Calculated properties

crystal & space group & system & functional & remark & result \\
\hline
wurtzite ZnO doped with 8.33% Cd on the cation sites & - & (0001) film at +1% biaxial strain, one quasi-random Zn44Cd4O48 cell & r2SCAN+rVV10 & - & effective number of nearest neighbors of Zn 4.0; average length of bonds to Zn 1.976 angstrom; effective number of nearest neighbors of Cd 4.0; average length of bonds to Cd 2.173 angstrom; effective number of nearest neighbors of O 3.9; average length of bonds to O 1.985 angstrom \\
wurtzite Al₀.₆₇Sc₀.₃₃N(0001) capacitor with short-circuited Mo(110) electrodes & - & 8 cation planes thick, ordered alloy with zigzag chains of the rarer cation, bcc Mo strained to fit the film, single domain, with Y in place of all the outermost cations at its top interface, polarized toward the top interface & RPBE on r2SCAN+rVV10 geometries & not checked against measurements; an interface reacted & Ez in the film (+z along the out-of-plane polarization) 3.5 MV/cm \\
cleavage of SiH₃CH₃* into SiH₂CH₃* + H* on a NiSi₂(111) slab terminated by Si and pre-covered by 5.2 CH₂CHCH₂ per nm² & - & 1.15 nm² cell & optB88-vdW//rev-vdW-DF2 & not checked against measurements; the surface itself rearranges; the layer has a lower arrangement that the search missed; the search may have missed a lower arrangement of the layer & energy change of the surface reaction, each species adsorbed on its own -0.30 eV \\
Si(100)(2×1) with 0.5 ML OH and 0.5 ML H paired on each dimer, with OH confined to one side of the row & - & F atom (in a molecule with no bond to the surface; bonded to C; one of 3 alike) of intact adsorbed CF3COOH, coverage 0.85 per nm² & r2SCAN on r2SCAN+rVV10 geometries & the surface is metastable, as it has a lower form; at best metastable, as a reacted form is lower & Bader charge on F in the ground state -0.66 e; Bader charge on F in the core-hole state, including the charge of the hole 0.07 e; Bader electron gain ΔN of the adsorbate in response to core ionization (overestimates the transferred charge) 0.06 \\
gas-phase ligand exchange between SiH(CH₃)₃ and SiH₃N(CH₃)₂ to give SiH(CH₃)₂(N(CH₃)₂) and SiH₃CH₃ & - & - & transition-state theory with Eckart tunneling on CCSD(T)//ωB97X-D3(BJ) & not checked against measurements & log10 of the high-pressure-limit rate constant (cm³ molecule⁻¹ s⁻¹) at 100 °C -43.4; log10 of the high-pressure-limit rate constant (cm³ molecule⁻¹ s⁻¹) at 200 °C -37.7; log10 of the high-pressure-limit rate constant (cm³ molecule⁻¹ s⁻¹) at 300 °C -34.0; log10 of the high-pressure-limit rate constant (cm³ molecule⁻¹ s⁻¹) at 400 °C -31.3 \\
fluorinated monoclinic HfO₂(001) surface with 7.6 bridging F atoms per nm² & - & N atom (bonded to 2 C and Hf, and to Hf of the surface; one of 2 alike) of intact adsorbed Hf(NMe2)4, coverage 0.95 per nm² & HSE06 ΔSCF on r2SCAN+rVV10 geometries & not checked against measurements; one of several forms of this termination; the surface is metastable, as it has a lower form & N 1s ΔBE (ref.: N bound to 2 C and 1 Hf in gaseous Hf[N(CH3)2]4) 0.71 eV \\
reaction Al(CH3)2Cl* → Al(CH3)2* + Cl* on Al-terminated θ-CuAl2(001) precovered with 3.8 (Cp) per nm² & - & 1.83 nm² cell & harmonic transition-state theory on optB88-vdW//rev-vdW-DF2 & the same calculation in rev-vdW-DF2 missed its lab check on clean surfaces' barriers; the surface itself rearranges; an adsorbed state may be short-lived; the barrier may be far too high, as the path may not begin at the reactant's lowest pose; the layer rearranges into a higher form than its reference, and a lower one may exist; the search may have missed a lower arrangement of the layer; only an estimate, as no saddle converged; may be too fast, as any rise to the separated fragments isn't counted & log10 of the forward rate coefficient in s⁻¹ at 200 °C -0.6; log10 of the forward rate coefficient in s⁻¹ at 300 °C 1.7; log10 of the forward rate coefficient in s⁻¹ at 400 °C 3.3 \\
reaction Ti(N(CH3)2)3Cp(g) + SiH4(g) → TiSi(s) + 3 CH3NCH2(g) + 5/2 C2H4(g) + H2(g) & - & - & CCSD(T) with measured sublimation enthalpies and rev-vdW-DF2's formation energy of the solid & - & enthalpy of reaction at 298 K 3.65 eV \\
beta-trisilicon tetranitride & P6₃/m & Ge_Si–C_N, in its lowest form at each charge & hybrid DFT (HSE06) & not checked against measurements & charge-state transition level (0/+1) referenced to the VBM 1.22 eV; shift per unit pressure of the (+1/0) defect level measured from the valence band edge, ET − EV 18 meV/GPa; pressure coefficient of EC − ε(+1/0) -4 meV/GPa \\
a free-standing (010) film of 6 cation layers cut from polar orthorhombic (Pca21) ZrO2 & - & polar axis c, with 4 H2O taken up on each face per 27 Å² cell & PBEsol on r2SCAN+rVV10 geometries & not checked against measurements; some molecules are loosely bound and turn easily; sensitive to the arrangement of H & unsigned vacuum potential jump ΔV_vac between opposite faces 0.02 eV \\
O vacancy near the interface of SiO₂ on the polar faces of 4H-SiC & - & 2.6 Å into the amorphous SiO2 from interface 2, the C face, (000-1), of 4H-SiC against SiO2, total charge 0, reaction: Si-Si + H2O → Si-OH + H-Si & HISS & one path at one site in one model; an end point may not be fully relaxed; the reactants have a lower arrangement; not checked against measurements & energy of the final state relative to the initial state -2.51 eV \\
hydroxylated cubic bixbyite Y₂O₃(111) (3.1 bridging OH/nm²) & - & Cl atom (in Cl3Ti; bonded to Ti, and to 2 Y of the surface; one of 2 alike) of the adsorbed product of the step O-H* + TiCl4 → O-TiCl3* + HCl, coverage 0.52 per nm² & r2SCAN on r2SCAN+rVV10 geometries & the product may have lower forms & Bader charge on Cl in the ground state -0.74 e; Bader charge on Cl in the core-hole state, including the charge of the hole -0.01 e; Bader electron gain ΔN of the adsorbate in response to core ionization (overestimates the transferred charge) 0.21; max–min spread in initial-state Cl 2p3/2 chemical shifts among like atoms 0.07 eV \\